Computed values

## tetragonal La$_{2}$Rh$_{4}$PdSn$_{3}$ (P$\bar{4}$m2)
r2SCAN results
E$_{form}$: -0.74 eV per atom